First-principles data

| Crystal | Symmetry | Theory | Result |
|---|---|---|---|
| monoclinic ordered Cs0.5K0.5CdAs0.75P0.25 | No. 8 | PET-MAD-S 1.6 (machine-learned potential) | shear modulus (Hill average) 19.68 GPa; Young's modulus (Hill average) 48.43 GPa; highest zone-centre vibration of the computed cell 267.5 cm⁻¹; energy of mixing from CsKCd2P2 and CsKCd2As2 in the P-3m1 structure 2.426 meV/atom; Poisson's ratio (Hill average) 0.230; longitudinal speed of sound in a polycrystal 3.510 km/s |
| cubic NiZnP | No. 216 | PET-OMat-S (machine-learned potential) | shear modulus (Hill average) 28.60 GPa; Young's modulus (Hill average) 79.26 GPa; elastic constant C11 142.8 GPa; elastic constant C12 101.7 GPa; elastic constant C44 35.73 GPa; Poisson's ratio (Hill average) 0.386 |
| monoclinic VTeCl | No. 12 | rVV10 | shear modulus (Hill average) 20.40 GPa; Young's modulus (Hill average) 51.50 GPa; Poisson's ratio (Hill average) 0.263 |
| trigonal ordered Cs0.5Rb1.5KAs | No. 156 | PET-OMAD-S (machine-learned potential) | shear modulus (Hill average) 6.99 GPa; Young's modulus (Hill average) 17.71 GPa; elastic constant C11 23.11 GPa; elastic constant C12 9.27 GPa; elastic constant C13 6.22 GPa; elastic constant C33 24.65 GPa |
| tetragonal In2BP3 | No. 119 | PET-OMAD-S (machine-learned potential) | shear modulus (Hill average) 37.32 GPa; Young's modulus (Hill average) 97.71 GPa; elastic constant C11 139.6 GPa; elastic constant C12 42.65 GPa; elastic constant C13 64.22 GPa; elastic constant C33 151.5 GPa |
| MgY2GeO6 | R-3 | SevenNet-l3i5 (machine-learned potential) | shear modulus (Hill average) 54.92 GPa; Young's modulus (Hill average) 143.6 GPa; elastic constant C11 252.1 GPa; elastic constant C12 116.9 GPa; elastic constant C13 46.38 GPa; elastic constant C33 213.7 GPa |
| tetragonal Ga2ZrMg | No. 123 | MACE-MPA-0 (machine-learned potential) | shear modulus (Hill average) 55.97 GPa; Young's modulus (Hill average) 137.8 GPa; elastic constant C11 136.0 GPa; elastic constant C12 45.51 GPa; elastic constant C13 63.28 GPa; elastic constant C33 159.9 GPa |
| tetragonal BaSrSi | No. 131 | PET-OMat-S (machine-learned potential) | shear modulus (Hill average) 12.01 GPa; Young's modulus (Hill average) 30.86 GPa; elastic constant C11 40.40 GPa; elastic constant C12 23.22 GPa; elastic constant C13 8.05 GPa; elastic constant C33 55.19 GPa |
| tetragonal InPdTiMg | No. 99 | PET-OMat-S (machine-learned potential) | shear modulus (Hill average) 35.71 GPa; Young's modulus (Hill average) 92.51 GPa; elastic constant C11 111.0 GPa; elastic constant C12 57.11 GPa; elastic constant C13 58.73 GPa; elastic constant C33 106.9 GPa |
| trigonal VW3C2Si2 | No. 156 | PET-OMat-S (machine-learned potential) | shear modulus (Hill average) 105.5 GPa; Young's modulus (Hill average) 274.3 GPa; elastic constant C11 330.1 GPa; elastic constant C12 152.5 GPa; elastic constant C13 188.4 GPa; elastic constant C33 351.8 GPa |
| tetragonal Ga2AgAsSe2 | No. 119 | LDA | shear modulus (Hill average) 25.81 GPa; Young's modulus (Hill average) 68.79 GPa; elastic constant C11 108.5 GPa; elastic constant C12 35.59 GPa; elastic constant C13 57.53 GPa; elastic constant C33 99.33 GPa |
| tetragonal ordered InP0.4As0.4Sb0.2 | No. 119 | r2SCAN | shear modulus (Hill average) 29.09 GPa; Young's modulus (Hill average) 74.79 GPa; elastic constant C11 104.2 GPa; elastic constant C12 25.28 GPa; elastic constant C13 45.31 GPa |
| tetragonal AlRu3Mo4 | No. 123 | PET-OMAD-S (machine-learned potential) | shear modulus (Hill average) 95.51 GPa; Young's modulus (Hill average) 253.4 GPa; elastic constant C11 426.1 GPa; elastic constant C12 102.3 GPa; elastic constant C13 209.2 GPa; elastic constant C33 298.3 GPa |
| tetragonal InMg2AgO4 | No. 121 | PBEsol | shear modulus (Hill average) 24.78 GPa; Young's modulus (Hill average) 69.12 GPa; elastic constant C11 121.8 GPa; elastic constant C12 100.2 GPa; elastic constant C13 101.8 GPa |
| monoclinic Cu2FeCa3O6 | No. 12 | PET-OMat-S (machine-learned potential) | shear modulus (Hill average) 60.60 GPa; Young's modulus (Hill average) 154.1 GPa; highest zone-centre vibration of the computed cell 581.0 cm⁻¹; energy of mixing from CaCuO2 and CaFeO2 in the P4/mmm structure -2.497 meV/atom; Poisson's ratio (Hill average) 0.271; longitudinal speed of sound in a polycrystal 6.529 km/s |
| orthorhombic W2Ti2CN3 | No. 25 | PET-OMAD-S (machine-learned potential) | shear modulus (Hill average) 158.5 GPa; Young's modulus (Hill average) 403.1 GPa; Poisson's ratio (Hill average) 0.272; longitudinal speed of sound in a polycrystal 6.843 km/s; transverse speed of sound in a polycrystal 3.833 km/s; elastic Debye temperature 590.4 K |